{"compound": "isolated neutral Te–Au diatomic system", "system": "vs. E_cm, classical scattering on the repulsive part of V(r), lowest state found", "method": "scalar-relativistic Hartree-Fock", "remark": "not checked against measurements", "elastic momentum-transfer cross section Q_m at 100 eV [Å²]": 5.85, "elastic momentum-transfer cross section Q_m at 300 eV [Å²]": 3.90, "elastic momentum-transfer cross section Q_m at 1000 eV [Å²]": 2.26, "elastic momentum-transfer cross section Q_m at 3000 eV [Å²]": 1.27}
{"compound": "amorphous InGaZnO4 cooled from the melt at 270 K/ps", "system": "O atom (bonded to 3 In and 1 Zn at 2.05 to 2.22 Å), non-defective cell, melt-quench realization 4", "method": "HSE06 on r²SCAN geometries", "remark": "such values missed their lab check; a learned potential made the glass", "¹⁷O quadrupole coupling constant (C_Q) [MHz]": 1.73}
{"compound": "hydroxylated α-Al2O3(0001) surface with 15.3 bridging OH groups per nm²", "system": "ordered monolayer of the aminosilane C15H35NSi (O-H* + R-SiMe2(NMe2) → O-SiMe2R* + HNMe2, R = undecyl), areal density 2.56 nm⁻², 2-molecule supercell", "method": "BEEF-vdW on rev-vdW-DF2 geometries", "remark": "this kind of calculation missed its lab check; such changes were mostly too negative", "work function change upon coating (vacuum level shift, no band bending) [eV]": 0.30}
{"compound": "amorphous In-Ga-Zn-O (In:Ga:Zn = 1:3:2)", "system": "Zn atom (bonded to 4 O; to 5 O without the defect; 2.74 Å from the defect) at an O vacancy (charge 0; the missing O was bonded to 1 In, 1 Ga and 2 Zn; nearest metals Ga at 1.4 Å, Zn at 1.4 Å, In at 2.5 Å, Zn at 2.7 Å and Zn at 3.4 Å)", "method": "r²SCAN", "remark": "not checked against measurements; a learned potential made the glass; with the core hole its sign may differ", "initial-state ΔBE(Zn 1s) vs. the Zn mean in the defect-free film [eV]": 0.60, "initial-state ΔBE(Zn 1s) vs. the same atom without the defect [eV]": 0.41}
{"compound": "Al3Sc", "space_group": "Pm-3m", "system": "Au on Al's site, rich limits set by the pure elements or spontaneous vacancies, ignoring other compounds", "method": "r²SCAN", "remark": "not checked against measurements", "Au impurity formation energy in the Al-rich limit, referenced to bulk Au [eV]": -0.73, "Au impurity formation energy in the Sc-rich limit, referenced to bulk Au [eV]": -1.38}
{"compound": "monoclinic ZrO2", "space_group": "P21/c", "system": "vacancy of O next to a vacancy of Zr, charge -1, spin 1/2, on the O site with 3 Zr at a mean 2.09 Å, about C1 symmetry, nucleus: Zr with 7 O at 2.06 to 2.26 Å, 2.22 Å from the atom with the most spin", "method": "HSE", "remark": "this charge is never the stable one", "⁹¹Zr nuclear quadrupole coupling constant (NQCC) [MHz]": -27.1, "η_EFG": 0.46, "local spin population from Voronoi analysis [electrons]": -0.013, "s-orbital spin population in the atom's PAW sphere [electrons]": -0.002, "integrated p spin density inside the atomic PAW sphere [electrons]": -0.001, "d contribution to the site's PAW-sphere spin magnetisation [electrons]": -0.010}
{"compound": "the gas-phase dissociation MgH → Mg + H", "method": "r²SCAN-D4//ωB97X-D3(BJ)", "remark": "not checked against measurements", "dissociation energy at 0 K [eV]": 1.52}
{"compound": "clean Pt(111)", "system": "MoCl5 adsorbed on a full inhibitor layer of (dimethylamino)trimethylsilane (bound by SiMe3(NMe2) → SiC5H14N* + ½ H2; 1.8 per nm²), surface cell area 1.67 nm², p = 10 Pa", "method": "transition-state theory on optB88-vdW//r²SCAN+rVV10", "remark": "not checked against measurements; its electronic state is in doubt; the inhibitors move aside, over an unknown barrier; with estimated vibrations", "base-10 logarithm of the equilibrium fractional coverage of the intact adsorbate at 400 °C, without reactions": -2.5}
{"compound": "initially bare AlN(10-10), after adsorbing 13.0 F per nm²", "system": "0.93 nm² cell", "method": "HSE06//r²SCAN+rVV10", "remark": "a rebuilt layer, which a real surface needn't reach; not fully relaxed", "VBM of the upper half of the slab vs. vacuum [eV]": -6.61, "LUMO level of the upper half of the slab relative to vacuum [eV]": -3.59}
{"compound": "a-Si3N4 with 4.3 NH2/nm² and 4.3 NH/nm²", "system": "2,2,6,6-tetramethyl-3,5-heptanedione (enol) adsorbed, surface cell area 2.33 nm², p = 10 Pa", "method": "transition-state theory on r²SCAN+rVV10", "remark": "not checked against measurements; one patch of a glass that a learned potential made; the slab has a lower form", "base-10 logarithm of the equilibrium fractional coverage of the intact adsorbate at 250 °C, without reactions": -6.7}
{"compound": "electron-attachment-induced NO loss from gas-phase Co(CO)2(NO)(PH3) giving Co(CO)2(PH3)⁻", "method": "r²SCAN-D4//ωB97X-D3(BJ)", "remark": "not checked against measurements; the double hybrid and the other functionals disagree", "0 K thermochemical threshold energy [eV]": 1.25}
{"compound": "ordered Hf0.5Zr0.5O2", "space_group": "P21", "system": "N_i, alloy with ordered site occupancies", "method": "HSE", "remark": "a lower state may be missing; the host's gap may be too narrow; this method missed its lab check", "(3+/+) charge transition level above the VBM [eV]": 1.56, "(3+/+) charge transition level below the CBM [eV]": 4.19, "(+/0) charge transition level above the VBM [eV]": 2.25, "(+/0) charge transition level below the CBM [eV]": 3.49, "(0/−) charge transition level above the VBM [eV]": 2.89, "(0/−) charge transition level below the CBM [eV]": 2.86}
{"compound": "rock-salt GaN doped with 16.7 at.% Sc (cation basis)", "system": "stress-free, Ga40Sc8N48 SQS supercell, one configuration", "method": "r²SCAN", "remark": "the same calculation in HSE06 missed its lab check", "calculated electronic band gap (counting any defect levels) [eV]": 1.76}
{"compound": "Zn-substituted perovskite SrTiO3 (1 Zn on Sr sites per 8 formula units)", "system": "stress-free, space group Amm2, pseudocubic axes a ≤ b ≤ c, single domain at 0 K and fixed strain", "method": "DFT-LDA", "remark": "the same calculation in r2SCAN+rVV10 missed its lab check; the cell is polar, so this may be a frozen ferroelectric's response; omits the quantum motion that keeps real SrTiO3 non-polar", "average static permittivity ⟨ε_s⟩": 82.2, "static dielectric constant along a": 141, "ε_b(0)": 52.6, "total (ionic + electronic) dielectric constant in the c direction": 52.6}
{"compound": "gas-phase dipolar dissociation e⁻ + Fe(CO)(NO)2 → Fe(NO)2⁻ + CO⁺ + e⁻", "method": "PBE0-D3(BJ)//ωB97X-D3(BJ)", "remark": "not checked against measurements", "0 K thermochemical threshold energy [eV]": 14.16}
{"compound": "gaseous TiCl2(OtBu)⁻", "system": "triplet, anion of: (tert-butoxo)dichlorotitanium", "method": "r²SCAN-D4//ωB97X-D3(BJ)", "remark": "the singlet is spin-contaminated, so the true gap may differ much", "E_el(S = 0) − E_el(S = 1) [eV]": 0.17}
{"compound": "the reaction AlCl2* → AlCl* + Cl* on Al-terminated γ-TiAl(110)", "method": "rev-vdW-DF2", "d_TS(Al-Cl), breaking bond [Å]": 3.42, "imaginary frequency of the transition state (magnitude, rigid slab) [cm-1]": 48, "total net Bader charge of the adsorbed species in the TS geometry [e]": -1.10, "ΔE_ZPE‡ for the forward reaction [eV]": -0.01}
{"compound": "the first intermediate in the aqueous cleavage of the W-O bond of WO2(OH)-OWO2OH (a cluster model of WO3) by H3PO4", "system": "3 further explicit waters, etchant at 1 mol/L, a path on which the metal first binds the new group; at this point: with the bond whole and a new group other than water on the metal", "method": "B3LYP-D4/C-PCM", "W–O distance to the leaving group [Å]": 1.855}
{"compound": "splitting of an adsorbed H2 molecule into 2 H adatoms on Ir(211)", "method": "rev-vdW-DF2", "remark": "this method missed its lab check; it probably has a faster way to split; the saddle is mainly another motion than the bond's breaking", "activation energy from the adsorbed reactant [eV]": 0.10, "transition-state energy relative to the gas-phase reactant [eV]": 0.04}
{"compound": "*CH3C(CH)CC(CH2)CH3 → *CH3C(CH)CC(CH)CH3 + *H over Ru(10-11)", "method": "r²SCAN+rVV10//rev-vdW-DF2", "remark": "not checked against measurements", "reaction energy E_rxn, non-interacting separate adsorbates [eV]": -0.48}
{"compound": "prereaction complex for CH3CH2SH(g) + Si(O)(OSiH3)3(g) → CH3CHSH(g) + Si(OH)(OSiH3)3(g)", "system": "doublet; second reactant: a molecular model of a non-bridging oxygen, which is an Si-O radical; surface modeled: silica", "method": "PW6B95-D3(BJ)//ωB97X-D3(BJ)", "remark": "not checked against measurements", "298 K enthalpy referenced to the isolated reactants [kJ/mol]": -73.7}
{"compound": "(111) surface of cubic bixbyite In2O3, initially clean, following adsorption of 5.1 HBr nm⁻²", "system": "reaction HBr(g) → HBr(surface, split or whole), lateral cell area of 1.78 nm²", "method": "r²SCAN+rVV10", "remark": "not checked against measurements; a rebuilt layer, which a real surface needn't reach", "average reaction energy from zero to this coverage [eV]": -2.01, "average ΔE of reaction over the coverage range from 3.4 per nm² to the present coverage [eV]": -1.41}
{"compound": "amorphous In-Ga-Zn oxide (In:Ga:Zn = 4:2:3)", "system": "Zn atom (neighbours O at 1.90, 1.97, 2.00 and 2.06 Å; nearest metal Zn at 3.18 Å; 2.22 Å from the defect) at interstitial H (charge +1; as a hydroxyl; nearest metals Zn at 2.2 Å, Zn at 2.6 Å, In at 2.6 Å, In at 2.7 Å and In at 2.8 Å)", "method": "HSE06 ΔSCF on r²SCAN geometries", "remark": "not checked against measurements; a learned potential made the glass; without the cell's charged background, about 0.2 eV higher per unit of positive charge", "XPS chemical shift ΔE_b of the Zn 2p level relative to its mean in the defect-free film [eV]": 0.04}
{"compound": "fourth transition state in the aqueous cleavage of the Si-N bond of Si(NH2)2(OH)-NHSiH3 (a cluster model of silicon nitride) by acetic acid", "system": "3 further explicit waters, etchant at 1 mol/L, associative path; at this point: Si-O forms", "method": "B3LYP-D4/C-PCM", "Si–N distance to the leaving group [Å]": 1.752, "imaginary frequency magnitude [cm-1]": 88, "length of the forming Si–O bond [Å]": 2.608, "attack angle relative to the bond to the leaving group [degrees]": 77}